DFT results

Within GGA-PBEsol, TaV₂Si₆ (C222, no. 21) is found to have a density of electronic states g(E) within roughly 0.2 eV on either side of the Fermi level of 0.494 states/eV per atom, a G_VRH of 151.8 GPa, an isotropic Young's modulus in the Voigt–Reuss–Hill (VRH) scheme of 359.2 GPa, a ν_VRH of 0.183, a longitudinal acoustic velocity (polycrystalline average) of 7.858 km/s and a v_t (polycrystal) of 4.892 km/s.
TiFeCuAl (F-43m) was studied in HSE06, where its density of electronic states g(E) within roughly 0.2 eV on either side of the Fermi level equals 0.566 states/eV per atom and its avg. Fermi velocity v_F equals 4.286 10⁵ m/s.
The (110) surface plane of Nb₃Ru (Cmcm, no. 63) (10.4-Å-thick slab) was studied in GGA-PBEsol, where its density of electronic states g(E) within roughly 0.2 eV on either side of the Fermi level equals 0.906 states/eV per atom.
The (0001) surface of Mg4PdZn2 (R-3m) (14.4 Å film) was studied in LDA, where its density of electronic states g(E) within roughly 0.2 eV on either side of the Fermi level equals 0.403 states/eV per atom.
Within LDA, the (10-11) surface of Be2Zr (P6/mmm) (9.2 Å film) is found to have a density of electronic states g(E) within roughly 0.2 eV on either side of the Fermi level of 0.603 states/eV per atom.
Within r²SCAN, ZrTiN2 (I41/amd) is found to have a density of electronic states g(E) within roughly 0.2 eV on either side of the Fermi level of 0.402 states/eV per atom.
Within GGA-PBEsol, dicobalt carbide (Pnnm, no. 58) is found to have a density of electronic states g(E) within roughly 0.2 eV on either side of the Fermi level of 0.947 states/eV per atom.
ZrNbGa (P4/nmm, no. 129) was studied in r2SCAN+D3(BJ)-ATM, where its density of electronic states g(E) within roughly 0.2 eV on either side of the Fermi level equals 0.791 states/eV per atom.
Within GGA-PBEsol, Ta₂NbCN₂ (P3m1, no. 156) is found to have a density of electronic states g(E) within roughly 0.2 eV on either side of the Fermi level of 0.407 states/eV per atom, a G_VRH of 217.7 GPa, an isotropic Young's modulus in the Voigt–Reuss–Hill (VRH) scheme of 536.5 GPa, an elastic constant C11 of 610.6 GPa, an elastic constant C12 of 205.4 GPa and an elastic constant C13 of 135.8 GPa.
CaIr2SiGe (I4mm) was studied in r²SCAN, where its density of electronic states g(E) within roughly 0.2 eV on either side of the Fermi level equals 0.254 states/eV per atom.
A (110) slab of ZrTaRu (t ≈ 11 Å, outermost Ru atoms replaced with Rh) was studied in GGA-PBEsol, where its density of electronic states g(E) within roughly 0.2 eV on either side of the Fermi level equals 0.871 states/eV per atom.
Within GGA-PBEsol, Mg₃Ir₂PtIn₃ (P6̄2m, no. 189) is found to have a density of electronic states g(E) within roughly 0.2 eV on either side of the Fermi level of 0.442 states/eV per atom, a G_VRH of 46.62 GPa, an isotropic Young's modulus in the Voigt–Reuss–Hill (VRH) scheme of 123.6 GPa, an elastic constant C11 of 200.6 GPa, an elastic constant C12 of 99.23 GPa and an elastic constant C13 of 86.41 GPa.